When F⁻-induced Si–O bond scission in the SiO$_2$ model cluster SiF$_3$-OSi(OH)$_3$ in water (4 additional explicit H₂O, etchant at 1 mol L⁻¹, associative reaction path) is calculated with r2SCAN-D4/SMD//B3LYP-D4 (remark: this method missed its lab check), the ΔG‡(25 °C, largest rise from reactants or any earlier minimum) is 35.5 kJ mol⁻¹ and the log10 of the per-bond transition state theory rate in s⁻¹ at 25 °C in 1 M etchant is 6.6. When a Ga atom (bonded to 4 O; 3.43 Å from the defect) at an O vacancy (charge +2; the missing O was bonded to 2 In and 2 Ga; nearest metals Ga at 2.3 Å, In at 2.3 Å, Ga at 2.4 Å, In at 2.6 Å and Ga at 3.4 Å) in amorphous In-Ga oxide (In:Ga = 3:1) is calculated with LAK on r2SCAN geometries (remark: such values missed their lab check; a learned potential made the glass; includes a lasting rearrangement of the glass), the C_Q (e²qQ/h) of ⁷¹Ga is 17.8 MHz. When the F–Be complex (FO–BeGa) in beta-gallia (global-minimum configuration found for each charge state) is calculated with r2SCAN (remark: not checked against measurements), the relaxation volume in charge state 0 is -6.0 Å3, the rate of change of formation energy with (001) in-plane biaxial tensile strain at charge 0 is 164 meV/% and the dE_f/dε (uniaxial stress ∥ [100], tensile ε > 0, q = 0) is 38 meV/%. When interstitial O near the interface of Al2O3 on 4H-SiC(0001) (4.6 Å into the amorphous Al2O3 from interface 2, the C face, (000-1), of 4H-SiC against Al2O3, bonded to 3 Al at charge -2) is calculated with HISS (remark: one site in one model; shallow levels aren't counted), the equilibrium defect charge for any Fermi-level position in the band gap of 4H-SiC is -2 e. When perovskite SrTiO$_3$ with 2 Sr replaced by Ca and 2 Ti by Hf in a supercell of 8 formula units (one SQS supercell relaxed to zero stress, P1 symmetry) is calculated with r2SCAN+rVV10 (remark: not checked against measurements), the average bond length at the Ca sites is 2.552 Å, the shortest Ca–X bond (X = any bonded atom) is 2.354 Å, the effective CN of Ca atoms is 8.1, the maximum calcium offset with respect to its site in the ideal structure is 0.33 Å, the average bond length at the Sr sites is 2.689 Å and the shortest Sr–X bond (X = any bonded atom) is 2.458 Å. We ran r2SCAN on Be substituting for Si (BeSi) in 4H-carborundum in P6$_3$mc (4H polytype, charge -1, Cs symmetry, local vibrational mode: the 3rd highest of 3, mainly a stretch of C-Be, in a phonon gap) (remark: its lab check passed, but had no case like this) and found that its ¹²C→¹³C isotope shift of the harmonic frequency for one C atom 1.83 Å from the defect's Be is -15.2 cm-1. When the 48 In atoms in amorphous In-Ga-Zn oxide (In:Ga:Zn = 4:1:1) (defect-free, quenched sample 5) is calculated with HSE06 on r2SCAN geometries (remark: such values missed their lab check, which had only other elements; a learned potential made the glass), the site-averaged absolute value of C_Q for ¹¹⁵In (all In sites) is 215 MHz, the mean absolute ¹¹⁵In C_Q of the 20 InO5 sites is 254 MHz and the mean absolute ¹¹⁵In C_Q of the 28 InO6 sites is 188 MHz. When an O atom (neighbours Ga at 1.83 Å (which has 4 O), Ga at 1.85 Å (5 O), Zn at 1.97 Å (4 O), Ga at 2.31 Å (4 O); 3.03 Å from the defect) at an O vacancy (charge 0; the missing O was bonded to 1 In and 2 Ga; nearest metals Ga at 1.5 Å, Ga at 1.6 Å, In at 2.3 Å, Zn at 2.9 Å and Zn at 2.9 Å) in amorphous In-Ga-Zn-O (In:Ga:Zn = 1:2:1) is calculated with r2SCAN with a full core hole (remark: such values missed their lab check; a learned potential made the glass), the E$_{onset}$(with defect) − E$_{onset}$(without defect) for the same atom's O K-edge absorption is -0.34 eV and the O K-edge XAS centroid shift vs. the same atom in the defect-free structure is 0.10 eV. We ran r2SCAN on a Zn atom (bonded to 4 O; 3.97 Å from the defect) at an O vacancy (charge +2; the missing O was bonded to 2 In and 1 Ga; nearest metals Ga at 2.1 Å, In at 2.3 Å, In at 3.2 Å, In at 3.2 Å and Zn at 4.0 Å) in amorphous InGaZnO4 of low density (4.75 g/cm³) (remark: such values missed their lab check; a learned potential made the glass; includes a lasting rearrangement of the glass; the sign means little, as η is near 1) and found that its C_Q (e²qQ/h) of ⁶⁷Zn is -22.9 MHz and its EFG asymmetry parameter η is 0.96. We ran HSE06 on Si substituting for Sb (SiSb) in ordered AlSb$_{0.5}$As$_{0.5}$ in P$\bar{4}$m2 (ordered alloy) (remark: not checked against measurements) and found that its highest stable charge state is 0.00 e and its lowest stable charge state is -1 e. We ran PBEsol on r2SCAN+rVV10 geometries on a vacuum-separated HfO$_2$ (112) slab containing 8 cation planes and constructed from the tetragonal structure (space group P42/nmc) (planes indexed in a 3.6 Å × 3.6 Å × 5.2 Å cell, peroxide-type O adatom coverage of 3 per 36 Å² cell on each face) (remark: not checked against measurements; the bare film is only metastable; it may have no barrier to the lower form; only metastable) and found that its ΔE per O added as peroxide (from bare film + O$_2$, ΔE < 0 favourable) is 0.196 eV. We ran HSE06 on a vacant Ge site near the interface between a pseudomorphic Si$_{0.5}$Ge$_{0.5}$ layer and its Si(001) substrate (7.7 Å into Si$_{0.5}$Ge$_{0.5}$ from interface 1, 3 Ge/1 Si-bonded site, E$_F$ at VBM(Si$_{0.5}$Ge$_{0.5}$), Ge reservoir) (remark: one site in one model; a nearby site is lower; a lower state of another sort isn't counted; not checked against measurements) and found that its formation energy of the 0 charge state is 2.95 eV and its formation energy of the -1 charge state is 3.24 eV. We ran HSE06//r2SCAN+rVV10 on the reaction HCl(g) → Cl(surface) + 1/2 H2(g) on initially clean AlN(10$\bar{1}$0) after adsorption of 8.6 Cl atoms per nm² (surface area of 0.93 nm² per cell) (remark: not checked against measurements; a rebuilt layer, which a real surface needn't reach) and found that its coverage-averaged reaction energy, 0 → this coverage is -0.72 eV. When the aqueous etch step in which water, assisted by H$_3$PO$_4$, cleaves the Si-Si bond of the Si cluster model SiHF$_2$-SiH$_3$ (3 additional explicit H₂O, etchant at 1 mol L⁻¹, associative reaction path) is calculated with PBE0-D3(BJ)/SMD//B3LYP-D4 (remark: this method missed its lab check; the change with temperature is unreliable), the log10 of the per-bond transition state theory rate in s⁻¹ at 80 °C in 1 M etchant is -3.0 and the log10 of the per-bond transition state theory rate in s⁻¹ at 160 °C in 1 M etchant is -2.0. We ran r2SCAN+rVV10 on EtSH adsorbed on hydroxylated tetragonal SrTiO3(001), SrO-ended, with 3.3 OH that bridge two Sr and 3.3 lattice OH per nm² (coverage 0.83 per nm², reacted: split into C2H5S (on Sr) and H (on O), 1 S-H bond opened) (remark: not checked against measurements; the real surface's reconstruction is left out; the surface is metastable, as it has a lower form; other products may be lower) and found that its reactive adsorption energy from the gas (negative if exothermic) is -1.28 eV. We ran RPBE on r2SCAN geometries on a Mn interstitial defect (Mn$_{i}$) in Zr (zirconium) in P6$_3$/mmc (remark: not checked against measurements) and found that its dissolution energy of Mn, referenced to bulk Mn is 1.28 eV. When the homogeneous gas-phase protolytic reaction between Mo(CH$_3$O)$_2$Cl$_2$ and CH$_3$OH producing Mo(CH$_3$O)$_3$Cl and HCl is calculated with collision-limit rate theory on PW6B95-D3(BJ)//ωB97X-D3(BJ) (remark: the same calculation in ωB97M-V missed its lab check on rates; no saddle was found, and the real rate may be far lower), the log10 of the upper-bound bimolecular rate constant in cm³/(molecule·s) at 100 °C (high-pressure limit) is -14.4, the log10 of the upper-bound bimolecular rate constant in cm³/(molecule·s) at 200 °C (high-pressure limit) is -13.7, the log10 of the upper-bound bimolecular rate constant in cm³/(molecule·s) at 300 °C (high-pressure limit) is -13.1 and the log10 of the upper-bound bimolecular rate constant in cm³/(molecule·s) at 400 °C (high-pressure limit) is -12.8. We ran rev-vdW-DF2 on the surface step TiO(CH$_3$CH(CH$_3$)O)2* → TiO(CH$_3$CH(CH$_3$)O)* + CH$_3$CH(CH$_3$)O* on the N/Ti-terminated TiN(100) surface and found that its TS Ti···O distance (bond cleavage) is 3.40 Å, its ν‡ (magnitude of the imaginary frequency, fixed slab) is 49 cm-1, its net atomic Bader charges summed over the adsorbate in the transition state is -1.04 e and its zero-point vibrational energy correction to the forward reaction barrier is -0.03 eV. We ran r2SCAN on an O atom (bonded to 2 Ga and 1 Zn; 3.00 Å from the defect) at an O vacancy (charge 0; the missing O was bonded to 2 Ga and 1 Zn; nearest metals Ga at 1.7 Å, Zn at 1.7 Å, Ga at 2.4 Å, Ga at 3.2 Å and Ga at 3.5 Å) in amorphous Ga-Zn oxide (Ga:Zn = 2:1) (remark: such values missed their lab check; a learned potential made the glass) and found that its ¹⁷O quadrupole coupling constant (C_Q) is 4.22 MHz and its EFG asymmetry parameter η is 0.68. When an O atom (bonded to 3 In and 1 Ga; 3.46 Å from the defect) at interstitial H (charge -1; as H on metal; nearest metals In at 1.8 Å, In at 1.9 Å, In at 2.7 Å, In at 3.0 Å and Zn at 3.2 Å) in amorphous In-Ga-Zn-O (In:Ga:Zn = 3:2:1) is calculated with HSE06 on r2SCAN geometries (remark: such values missed their lab check; a learned potential made the glass; usually not the lowest form at this charge), the ¹⁷O quadrupole coupling constant (C_Q) is 2.43 MHz. When the reaction SiHN(C(CH$_3$)(NCH(CH$_3$)$_2$))(CH(CH$_3$)$_2$)* → SiN(C(CH$_3$)(NCH(CH$_3$)$_2$))(CH(CH$_3$)$_2$)* + H* on Ni/Si-terminated NiSi(010) (axes b < a < c) is calculated with optB88-vdW//rev-vdW-DF2 (remark: the same calculation in rev-vdW-DF2 missed its lab check), the forward barrier E$_a$,fwd, referenced to the adsorbed reactant is 0.63 eV. When the vacancy–Sc complex (VGa–ScGa) in wurtzite gallium(III) nitride (charge -2, spin 1/2, about C1 symmetry, nucleus: Ga with 4 N at 1.92 to 1.95 Å, 1.93 Å from the atom with the most spin) is calculated with PBEsol on HSE06 geometries (remark: the isotropic part lacks core polarization), the Fermi contact term for ⁶⁹Ga is -74.2 MHz and the ⁶⁹Ga anisotropic hyperfine parameter b (A∥ = a + 2b) is 2.93 MHz. When Sb on Hf's site in HfZrO4 in Pc (net spin 0 μB at charge -3 and 1 μB at charge -4, in a metastable form at charge -4) is calculated with DD-r2SCAN (remark: one charge is never the lowest (negative U); the same atoms are lower as another defect), the ΔQ in the one-dimensional configuration coordinate diagram (-3/-4) is 4.23 amu^½ Å and the maximum atomic displacement between charge states -3 and -4 is 0.27 Å. When AlH2(dmap) adsorbed on Al-terminated Ni2Al3(10-11) (dmap: 1-dimethylamino-2-propoxide) is calculated with detailed balance with unit sticking on r2SCAN+rVV10//rev-vdW-DF2 (remark: the same calculation in rev-vdW-DF2 missed its lab check on binding energies), the log10 k$_{des}$ (s⁻¹) at 200 °C is -11.0, the log10 k$_{des}$ (s⁻¹) at 300 °C is -5.8 and the log10 k$_{des}$ (s⁻¹) at 400 °C is -2.2.